Calculated properties

gas-phase reaction AsCl3 + H2O → AsCl2(OH) + HCl / transition-state theory on PBE0-D3(BJ) (remark: not checked against measurements; the barrier from the reactants' complex may be much higher) / log10 of the rate per molecule in s⁻¹ under 100 Pa of the co-reactant (200 °C) -3.8 / log10 of the rate per molecule in s⁻¹ under 100 Pa of the co-reactant (300 °C) -2.6 / log10 of the rate per molecule in s⁻¹ under 100 Pa of the co-reactant (400 °C) -1.9
the gas-phase reaction Zr(OtBu)4 + H2S → Zr(OtBu)3(SH) + tBuOH / transition-state theory on PBE0-D3(BJ) (remark: not checked against measurements; the saddle lies below the separated products; the barrier from the reactants' complex may be much higher) / log10 of the rate per molecule in s⁻¹ under 100 Pa of the co-reactant (200 °C) 0.1 / log10 of the rate per molecule in s⁻¹ under 100 Pa of the co-reactant (300 °C) 0.1 / log10 of the rate per molecule in s⁻¹ under 100 Pa of the co-reactant (400 °C) 0.1
gas-phase reaction Ir(allyl)(cod) + NH3 → Ir(NH2)(cod) + propene, cod: 1,5-cyclooctadiene / transition-state theory on PBE0-D3(BJ) (remark: not checked against measurements; the saddle lies below the separated products; a species has a lower, rearranged form; the barrier from the reactants' complex may be much higher) / log10 of the rate per molecule in s⁻¹ under 100 Pa of the co-reactant (200 °C) -3.3 / log10 of the rate per molecule in s⁻¹ under 100 Pa of the co-reactant (300 °C) -2.4 / log10 of the rate per molecule in s⁻¹ under 100 Pa of the co-reactant (400 °C) -1.7
gas-phase reaction W(NEtMe)6 + NH3 → W(NH2)(NEtMe)5 + HNEtMe / transition-state theory on ωB97M-V//PBE0-D3(BJ) (remark: not checked against measurements; the barrier from the reactants' complex may be much higher) / log10 of the rate per molecule in s⁻¹ under 100 Pa of the co-reactant (200 °C) -27.6 / log10 of the rate per molecule in s⁻¹ under 100 Pa of the co-reactant (300 °C) -22.6 / log10 of the rate per molecule in s⁻¹ under 100 Pa of the co-reactant (400 °C) -19.0
gas-phase reaction SiH2(NEt2)2 + NH3 → SiH2(NH2)(NEt2) + HNEt2 / transition-state theory on ωB97M(2)//PBE0-D3(BJ) (remark: not checked against measurements; the barrier from the reactants' complex may be much higher) / log10 of the rate per molecule in s⁻¹ under 100 Pa of the co-reactant (200 °C) -11.6 / log10 of the rate per molecule in s⁻¹ under 100 Pa of the co-reactant (300 °C) -9.3 / log10 of the rate per molecule in s⁻¹ under 100 Pa of the co-reactant (400 °C) -7.7
gas-phase reaction HfCl4 + H2S → HfCl3(SH) + HCl / transition-state theory on r2SCAN-D4//PBE0-D3(BJ) (remark: not checked against measurements; the saddle lies below the separated products; the barrier from the reactants' complex may be much higher) / log10 of the rate per molecule in s⁻¹ under 100 Pa of the co-reactant (200 °C) -2.9 / log10 of the rate per molecule in s⁻¹ under 100 Pa of the co-reactant (300 °C) -1.8 / log10 of the rate per molecule in s⁻¹ under 100 Pa of the co-reactant (400 °C) -1.0
gas-phase reaction Cu(dmap)2 + HF → CuF(dmap) + Hdmap, dmap: 1-dimethylamino-2-propoxo / transition-state theory on PBE0-D3(BJ) (remark: not checked against measurements; the saddle lies below the separated products; the reactants first form a complex; the barrier from the reactants' complex may be much higher) / log10 of the rate per molecule in s⁻¹ under 100 Pa of the co-reactant (200 °C) 5.8 / log10 of the rate per molecule in s⁻¹ under 100 Pa of the co-reactant (300 °C) 6.6 / log10 of the rate per molecule in s⁻¹ under 100 Pa of the co-reactant (400 °C) 6.5
gas-phase reaction Ta(NEtMe)5 + NH3 → Ta(NH2)(NEtMe)4 + HNEtMe / transition-state theory on PBE0-D3(BJ) (remark: not checked against measurements; the barrier from the reactants' complex may be much higher) / log10 of the rate per molecule in s⁻¹ under 100 Pa of the co-reactant (200 °C) -1.2 / log10 of the rate per molecule in s⁻¹ under 100 Pa of the co-reactant (300 °C) -0.7 / log10 of the rate per molecule in s⁻¹ under 100 Pa of the co-reactant (400 °C) -0.3
gas-phase reaction Ta(OMe)5 + NH3 → Ta(NH2)(OMe)4 + MeOH / transition-state theory on r2SCAN-D4//PBE0-D3(BJ) (remark: not checked against measurements; the saddle lies below the separated products; the barrier from the reactants' complex may be much higher) / log10 of the rate per molecule in s⁻¹ under 100 Pa of the co-reactant (200 °C) 0.6 / log10 of the rate per molecule in s⁻¹ under 100 Pa of the co-reactant (300 °C) 0.8 / log10 of the rate per molecule in s⁻¹ under 100 Pa of the co-reactant (400 °C) 1.0
the gas-phase reaction Bi(OtBu)3 + NH3 → Bi(NH2)(OtBu)2 + tBuOH / transition-state theory on PBE0-D3(BJ) (remark: not checked against measurements; the barrier from the reactants' complex may be much higher) / log10 of the rate per molecule in s⁻¹ under 100 Pa of the co-reactant (200 °C) -4.7 / log10 of the rate per molecule in s⁻¹ under 100 Pa of the co-reactant (300 °C) -3.6 / log10 of the rate per molecule in s⁻¹ under 100 Pa of the co-reactant (400 °C) -2.8
gas-phase reaction In(OMe)3 + H2O → In(OH)(OMe)2 + MeOH / transition-state theory on PBE0-D3(BJ) (remark: not checked against measurements; the saddle lies below the separated products; the reactants first form a complex; the barrier from the reactants' complex may be much higher) / log10 of the rate per molecule in s⁻¹ under 100 Pa of the co-reactant (400 °C) 6.8
the gas-phase reaction BiH3 + H2O → BiH2(OH) + H2 / transition-state theory on r2SCAN-D4//PBE0-D3(BJ) (remark: not checked against measurements; the barrier from the reactants' complex may be much higher) / log10 of the rate per molecule in s⁻¹ under 100 Pa of the co-reactant (200 °C) -11.6 / log10 of the rate per molecule in s⁻¹ under 100 Pa of the co-reactant (300 °C) -9.0 / log10 of the rate per molecule in s⁻¹ under 100 Pa of the co-reactant (400 °C) -7.1